Simulation summary

Formula, System, Functional, Remark, "ΔEa vs Ru self-diffusion, vacancy hop (barrier difference − binding) [eV]"
Cu_Ru in a-Ru50Ti50, unweighted average over sites, r2SCAN meta-GGA, this method missed its lab check; a learned potential made the glass; sites were chosen for an easy hop of the host's atom, -0.09
Mo_Ru in a-Ru50Ta50, unweighted average over sites, r2SCAN meta-GGA, this method missed its lab check; a learned potential made the glass; only 2 sites gave a value; sites were chosen for an easy hop of the host's atom, -0.14
Ir_Ru in a-Ru50Ti50, unweighted average over sites, PBEsol on r2SCAN geometries, the same calculation in r2SCAN missed its lab check; a learned potential made the glass; sites were chosen for an easy hop of the host's atom, -0.16
Na_Ru in a-Ru50Ta50, unweighted average over sites, r2SCAN meta-GGA, this method missed its lab check; a learned potential made the glass; only 1 site gave a value; sites were chosen for an easy hop of the host's atom, -1.28
Al_Ru in a-Ru50Ti50, unweighted average over sites, PBEsol on r2SCAN geometries, the same calculation in r2SCAN missed its lab check; a learned potential made the glass; sites were chosen for an easy hop of the host's atom, -0.16
Ge on Ru's site in amorphous Ru50Ta50, mean over sites, PBEsol on r2SCAN geometries, the same calculation in r2SCAN missed its lab check; a learned potential made the glass; only 1 site gave a value; sites were chosen for an easy hop of the host's atom, -0.37
W_Ru in a-Ru80P20, unweighted average over sites, PBEsol on r2SCAN geometries, the same calculation in r2SCAN missed its lab check; a learned potential made the glass; sites were chosen for an easy hop of the host's atom, -0.28